TiCr₆P₄ [No. 187]
functional: vdW-DF
N(E) within ~0.4 eV of EF: 1.021 states/eV per atom

Zr₃Fe₂Au, (101)-oriented film, ca. 9 Å thick, in the ordered crystal's own setting, outermost Fe sites occupied by Mn
functional: HSE06
calculated energy gap: 0.0 eV

MgMn₂F₆ [No. 148], (0001) face, thickness t = 15.2 Å
functional: PBEsol
remark: doubtful: the cell's symmetry or starting geometry may have kept it from a lower structure
surface energy γ: 0.4 J/m²

Cr3Ga4 [C2/m], Sb substituting for Cr (next to 5 Cr and 7 Ga), 1 in 18
functional: PBEsol
remark: doubtful
substitution energy: 2.0 eV

AuCu₅ [No. 189]
functional: r²SCAN
N(E) within ~0.2 eV of EF: 0.302 states/eV per atom

InGa₇P₈ [No. 38]
functional: r²SCAN
a: 7.796 Å
b-axis length: 7.790 Å
length of lattice vector c: 11.01 Å

PtCu₄ [No. 139], (110) face, thickness t = 5.8 Å
functional: r²SCAN
average distance from each atom to its closest neighbor: 2.466 Å
slab thickness between the outermost nuclei: 3.911 Å
minimum atomic pair distance r_min: 2.423 Å

CoCu8 [I4/mmm], (101) surface, 9.7 Å film
functional: PBEsol
surface energy γ: 2.1 J/m²

Ta₄Mo₃ [No. 12], (100) face, thickness t = 10.1 Å
functional: MACE-MPA-0 (machine-learned potential)
surface energy γ: 2.9 J/m²

La₂OSe₂ [No. 36], (110) face, thickness t = 16.1 Å
functional: HISS
electron affinity: 3.2 eV

TlCuTiTe₃ [No. 2], neutral tellurium on the titanium site, 36-atom cell, μi = μi(pure element)
functional: HSE06
remark: doubtful: it includes the strain energy of another functional's geometry
E_f: 3.1 eV

Y₅Bi₄Se [No. 87], (110) face, thickness t = 20.6 Å
functional: vdW-DF2
N(E) within ~0.2 eV of EF: 0.324 states/eV per atom

LaAuIn [No. 62]
functional: PET-OMAD-S (machine-learned potential)
minimum optical phonon frequency ω_min at the Γ point (imaginary modes negative): 47.24 cm-1

zinc silicate [No. 122], tungsten replacing silicon, 1 out of 4
functional: HSE06
remark: doubtful: it includes the strain energy of another functional's geometry
substitution energy: 5.8 eV

KNa₂VSe₄ [No. 121], (100) face, thickness t = 11.2 Å
functional: HSE06
average distance from each atom to its closest neighbor: 2.549 Å
slab thickness between the outermost nuclei: 10.32 Å
minimum atomic pair distance r_min: 2.232 Å

Mg₂VBr₆ [No. 12], 2D sheet, 2-layer-thick film
functional: rev-vdW-DF2
remark: doubtful: differences from other cells or methods may come from unequal k-meshes, smearings or other settings
effective mass of electrons: 1.83 m_0

YSeO3F [P21/m], (010) surface, 3.5 Å film
functional: HISS
electron affinity: 2.0 eV

Cd10SSe5Te4 [P1], neutral Cu interstitial, 40-atom cell, from the pure elements
functional: PET-MAD-S 1.6 (machine-learned potential)
E_f: 1.0 eV

AuAgIn [No. 107], (110) face, thickness t = 10.1 Å
functional: r²SCAN+SOC
N(E) within ~0.2 eV of EF: 0.294 states/eV per atom

kawazulite (Bi₂Te₂Se), arsenic replacing bismuth, 1 out of 14
functional: r²SCAN+D4
substitution energy: 0.9 eV

ZrNb2CN2 [P-3m1], Hf substituting for Zr, 1 in 4
functional: HSE06
substitution energy: 0.1 eV

RhCu₂In [No. 119], (100) face, thickness t = 3.9 Å
functional: MACE-MPA-0 (machine-learned potential)
surface energy γ: 1.1 J/m²

Ru₃Co₂Ni [No. 156], (11-20) face, thickness t = 7.9 Å
functional: PBEsol
average distance from each atom to its closest neighbor: 2.432 Å
slab thickness between the outermost nuclei: 6.612 Å
minimum atomic pair distance r_min: 2.327 Å

TiSbSe₄ [No. 12], 2D sheet, 1 layer thick
functional: r²SCAN+D3(BJ)
average distance from each atom to its closest neighbor: 2.598 Å
height difference Δz between the highest and lowest atoms: 3.128 Å
a: 3.693 Å
b-axis length: 6.579 Å